First-principles data

•Si≡(Ge,O,Si) dangling bond near the interface of the HfO2/SiO2/Si0.75Ge0.25(001) stack with the Si0.75Ge0.25 strained to Si, 0.6 Å into the Si0.75Ge0.25 from interface 1, the upper (001) face of Si0.75Ge0.25 against SiO2, total charge 0, reaction: Si• + NH3 → Si-NH2 + H; DFT (r2SCAN) (remark: one path at one site in one model; the bonds that change differ from those named; the released atom ends up bonded, not free; the products have a lower arrangement; not checked against measurements); energy of the final state with respect to the neutral dangling bond plus free NH3: 0.06 eV